Simulation summary

bare Ir(111), ordered monolayer of the alkyne C10H18 (R-C≡CH → RCC* + ½ H2, R = octyl), 4.49 molecules per nm², 2 per cell; optB88-vdW on rev-vdW-DF2 geometries (remark: not checked against measurements; a thicker slab probably binds a little more strongly); reaction energy per molecule (from the uncoated surface and the gas, negative if favourable): -2.33 eV
amorphous In-Ga-Zn oxide (In:Ga:Zn = 1:3:6), H atom (neighbours Zn at 1.73 Å (which has 4 O), In at 2.03 Å (5 O); nearest O at 2.66 and 2.68 Å) at an O vacancy holding one H (charge 0; as H on metal; the missing O was bonded to 3 In and 1 Zn; nearest metals Zn at 2.3 Å, In at 2.3 Å, In at 2.3 Å, In at 2.6 Å and In at 3.0 Å); LAK on r²SCAN geometries (remark: a learned potential made the glass; it may ionize in a larger cell; this form is never the stable one in HSE06); net s spin on the atom (in its PAW sphere): 0.016 electrons
clean Au(111) single-crystal surface, ordered monolayer of the carboxylic acid C12H25NO2 (R-COOH → RCOO* + ½ H2, R = 11-aminoundecyl), 5.49 molecules per nm², 2 per cell; optB88-vdW on rev-vdW-DF2 geometries (remark: not checked against measurements; noisy by about 0.05 eV; without the herringbone reconstruction); work function of the uncoated surface: 5.49 eV
OH/Si(111) at full coverage, one OH per surface Si atom, recoil ejection of Si from the surface, kick along the outward normal to the Si atom, which has 4 Si-Si bonds to the surface and lies 2.92 Å below the highest atom, 1.15 nm² cell at 0 K, one trajectory after a recoil of 13.62 eV; r²SCAN molecular dynamics; kinetic energy of the Si along the normal (at 52.84 fs): 2.79 eV; kinetic energy of the Si along the normal (at 64.84 fs): 1.91 eV; kinetic energy of the Si along the normal (at 79.84 fs): 1.25 eV; kinetic energy of the Si along the normal (at 97.84 fs): 0.85 eV; kinetic energy of the Si along the normal (at 120.34 fs): 0.66 eV
vitreous Sc2O3, one N2 molecule, at one cell's lowest site, centred 2.19 Å from the nearest atom of the undisturbed glass, closest contact N to O 2.36 Å, at rest; r²SCAN+rVV10 (remark: a learned potential made the glass; bonds of the glass change; for the intact gas, which may also react with the glass); harmonic wavenumber of the guest with the glass held still (highest mode): 2390 cm-1; harmonic wavenumber of the guest with the glass held still (2nd highest mode): 370 cm-1; harmonic wavenumber of the guest with the glass held still (3rd highest mode): 290 cm-1; harmonic wavenumber of the guest with the glass held still (4th highest mode): 260 cm-1; harmonic wavenumber of the guest with the glass held still (5th highest mode): 210 cm-1; harmonic wavenumber of the guest with the glass held still (6th highest mode): 170 cm-1
Ti2AlN in No. 194, Ag substitutional on N; PBEsol on r²SCAN geometries (remark: not checked against measurements); solution energy (against bulk Ag and N2): 9.96 eV
2D SnSiSeTe sheet with the SnS prototype structure, Si and Te on the upper face and Sn and Se on the lower face, relaxed from a polar start; r²SCAN+rVV10 (remark: not checked against measurements; the polarization's branch is taken from another method; another form is lower than the polar one); in-plane 2D polarization: 391 pC/m; effective charge of a metal atom over its polar displacement: 5.8 e
reactant complex of the gas-phase abstraction Cu(acac)2 + Cl → Cu(CH3C(O)CHC(CH2)O)(acac) + HCl, triplet; acac: acetylacetonate; PW6B95-D3(BJ)//ωB97X-D3(BJ) (remark: not checked against measurements); enthalpy at 298 K relative to the separated reactants: -94.4 kJ/mol